At the hybrid DFT (HSE06) level, the (100) surface of ZnBe2S3 [Fdd2] (ending in S over ZnBe2S, from the bulk band edges) shows an ionization potential of 6.92 eV.
At the DFT (r2SCAN) level, the (010) surface of KCa(NH2)3 [P21/c] (ending in H over KNH3, from the bulk band edges) shows an electron affinity χ of 0.99 eV.
According to hybrid DFT (HSE06), Zn_{i} in zinc orthoarsenate [P2_1/c] (remark: further charges may be stable) has a trap level Et − Ev (2+/0) of 3.64 eV and a trap depth Ec − Et (2+/0) of 0.74 eV.
At the DFT (r2SCAN) level, the (110) facet of Ti2Ni [Fd-3m] (terminated by Ti3Ni2 over Ti2Ni) shows a workfunction of 3.66 eV.
At the r²SCAN with HSE06 band edges level, Mg_{Y} in RbYO2 [R-3m] shows an unpaired electron number in the q = +1 state of 0.00, an unpaired electron number in the q = 0 state of 1 and an unpaired electron number in the q = -1 state of 0.00.
According to DFT (r2SCAN), the (001) facet of orthorhombic antiperovskite Ca3SiO [Pnma] (terminated by 2 Ca over Ca) (remark: The ionisation energy lies outside the usual range, so it may be wrong) has a surface relaxation Δz of the outer Ca atoms (relative to the slab center, outward positive) of -0.36 angstrom.
At the DFT (r2SCAN) level, the (001) surface of LaCuZn2 [Cmcm] (ending in LaCu over Zn) shows a workfunction of 2.48 eV.
According to r²SCAN with HSE06 band edges, H_{i} in scandium sesquisulfide [Fddd] (remark: further charges may be stable) has a trap level Et − Ev (+/-) of 1.93 eV and a trap depth Ec − Et (+/-) of 0.07 eV.
At the hybrid DFT (HSE06) level, a substitutionally disordered alloy of Ca0.9Sr0.1MoO4 [I4_1/a] shows a computed electronic band gap Eg with SOC included of 4.92 eV and a computed band gap bowing parameter of 0.07 eV.
According to r²SCAN+rVV10, CsMnAs [P4/nmm] has a formation energy per atom of -0.68 eV/atom.
According to r²SCAN+U, the (010) facet of SrNi2(PO4)2 [P-1] (terminated by NiO over O, O, P and O) has a local magnetic moment of the topmost Ni atoms of 1.64 μ_B.
According to DFT (r2SCAN), the (21-34) facet of La6TaO12 [R-3] (terminated by 2 O over La6TaO8) has a surface relaxation Δz of the outer O atoms (relative to the slab center, outward positive) of -0.19 angstrom.
At the DFT (r2SCAN) level, Ge and Nb on each other's sites in Nb5Ge3 [I4/mcm] (charge: 0) shows a formation energy of a pair of neighbouring anti-site defects of 3.65 eV.
According to hybrid DFT (HSE06), Al_{i} migration in monoclinic zirconium oxide [P2_1/c] (q=+3) has a (1 0 0) in-plane migration barrier of 2.31 eV.
At the DFT (r2SCAN) level, the (001) facet of Ruddlesden-Popper dibarium stannate (terminated by O over Ba) shows a surface relaxation Δz of the outer O atoms (relative to the slab center, outward positive) of -0.02 angstrom.
According to r²SCAN+rVV10, the (01-1) facet of C10H18Cu2N4O10 [P-1] (terminated by H (out of H2O2) over O (out of NHO), H, half a plane of H, H, N, NH (out of NHO), Cu, HO2 (out of H2O2) and H) has a local magnetic moment of the topmost Cu atoms of 0.64 μ_B.